DFT results

PET-OMAD-S (machine-learned potential) predicts that AgIn2SbTe2 (space group I-4m2) has a compression modulus of 39 GPa.
PBEsol predicts that Au2Al (space group Fm-3m) has a compression modulus of 123 GPa.